First-principles data

Crystal & System & Functional & Remark & Core-level Al 2p3/2 binding-energy shift (relative to the substrate's own line) [eV] \\
\hline
amorphous Al$_{2}$O$_{3}$ bearing 7.2 OH groups per square nanometer & Al atom (bonded to 3 C, and to O of the surface) of intact adsorbed AlEt3, θ = 0.90 nm⁻² & HSE06 ΔSCF on r2SCAN+rVV10 geometries & its lab check passed, but had no case like this; one small patch, and a learned potential made the glass; the surface is metastable, as it has a lower form & -2.35 \\